| crystal | space group | theory | atomic volume [A^3/atom] |
|---|---|---|---|
| Zr2Pt2InSb | I-42d | r2SCAN | 21.7 |